DFT results

Crystal	Space group	Case	Functional	Remark	Result
α-quartz GeO2	P3121	As on O's site	DD-RSH-CAM	not converged with the cell's size; an unsure finite-size correction; the carriers may be the host's own; a charge may not be stable; the host's gap may be too wide; this method missed its lab check	ε(7+/5+) − Ev 1.00 eV; Ec − ε(7+/5+) 7.38 eV
gallium zinc oxide (amorphous, 1 Ga per 2 Zn)	-	O atom (bonded to 1 Ga and 2 Zn; 3.15 Å from the defect) at an O vacancy holding one H (charge +1; as H on metal; the missing O was bonded to 1 Ga and 2 Zn; nearest metals Ga at 1.8 Å, Zn at 1.9 Å, Zn at 2.4 Å, Zn at 3.3 Å and Zn at 3.4 Å)	r2SCAN meta-GGA	not checked against measurements; a learned potential made the glass; without the cell's charged background, about 0.2 eV higher per unit of positive charge; with the core hole its sign may differ	initial-state O 1s core-level binding energy shift relative to the O average in the defect-free film 0.43 eV; O 1s BE shift (initial state only, same atom, defective minus pristine) 0.33 eV